Computed values

Compound, Case, Method, Remark, BE(C 1s) relative to E_vac of the surface prior to adsorption (single-line experimental calibration) [eV]
α-cristobalite SiO2(101) with OSiMe3 and OH coverages of 2.4 and 2.4 nm⁻², "C atom (in a molecule with no bond to the surface; bonded to 3 H and C; one of 2 alike) of intact adsorbed 3-hexyne, adsorbed at a surface density of 0.61 × 10¹⁴ per cm²", PBEsol ΔSCF on r²SCAN+rVV10 geometries, "its lab check passed, but had no case like this; one of several forms of this termination; at best metastable, as a reacted form is lower", 289.46
a-HfO2 (6.7 OH/nm²), "C atom (in C4H10O3P; bonded to 3 H and C) of reacted BuPO3H2 (split into C4H10O3P (on Hf) and H (on O)), adsorbed at a surface density of 0.42 × 10¹⁴ per cm²", PBEsol ΔSCF on r²SCAN+rVV10 geometries, "its lab check passed, but had no case like this; one small patch, and a learned potential made the glass; other products may be lower", 289.53
"β-Si3N4(0001):F,NH (6.0 and 6.0 nm⁻²)", "C atom (in C2H6N; bonded to 3 H and N; one of 2 alike) of reacted Zr(NMe2)4 (split into C6H18FN3Zr (with F from the slab, with no bond to the surface) and C2H6N (on Si)), adsorbed at a surface density of 0.67 × 10¹⁴ per cm²", r²SCAN ΔSCF on r²SCAN+rVV10 geometries, "its lab check passed, but had no case like this; other products may be lower", 290.81
hydroxylated alpha-phase Al2O3 (0001) with 15.3 × 10¹⁴ bridging OH groups per cm², "C atom (bonded to 3 H and O; one of 4 alike) of intact adsorbed Zr(OMe)4, adsorbed at a surface density of 0.73 × 10¹⁴ per cm²", r²SCAN ΔSCF on r²SCAN+rVV10 geometries, "its lab check passed, but had no case like this", 290.13